DFT results

According to PBE, Ho2Ni3Ga9 (Cmcm) has a lattice constant a of 12.83 Å, a lattice constant b of 7.444 Å and a lattice constant c of 9.439 Å.
According to r2SCAN, Y2ScAlN4 (Cm) has a mean electron effective mass of 0.32 m_e.
At the PW91 level, 4H-SiC (P63mc) (started as P63mc) shows a calculated smallest direct gap of 3.377 eV. Measurements on SiC (3C, F-43m) find a smallest direct gap of 5.8 eV (X5v-X1c critical point transition, assigned with band calculation, reflectivity).
At the PBE level, CoPt2Ni (Cmmm) ((100)-plane biaxial strain: +0.75%) (remark: not the ground state) shows a net magnetic moment of 0.00 μB/atom.
At the optB88-vdW level, B2AsSb (R3m) (under uniaxial strain of -2% in the [0001] direction) shows an energy relative to the unstrained cell of 5.485 meV/atom and a uniaxial stress, positive in tension of -5.405 GPa.
At the PBEsol level, PdNi2 (P-3m1) (+2% uniaxial strain along [0001], other dimensions held) (remark: doubtful: the run may have ended in a false, metastable or unconverged electronic or spin state) shows a net magnetic moment of 0.00 μB/atom.
According to PBE, Rb2IrF6 (P-3m1) has a net magnetic moment of 0.11 μB/atom.
At the BLYP level, CsPt2S3 (R-3m) shows a mean electron effective mass of 0.65 m_e.
According to PBEsol, SnHf2SiO8 (Immm) has a volume of 11.1 Å³/atom.
According to GW (G₀W₀@PBE), ordered Sn0.125Ge0.125Si0.75 (P-42m) (under uniaxial strain of +0.75% in the [110] direction) has a calculated smallest direct gap of 0.553 eV.
At the PBEsol level, LiNaO (P4/nmm) ((001) plane strained biaxially by -2.4%, remaining dimensions unchanged) shows a lowest optical phonon at the zone centre (negative if imaginary) of 203.0 cm⁻¹ and a mean electronic relative permittivity of 2.940.
At the PBE level, ordered Ge0.5Si0.5O2 (Cmmm) (under uniaxial strain of +1% in the [100] direction) (remark: without LO-TO splitting) shows a highest zone-center phonon frequency of 838 cm-1.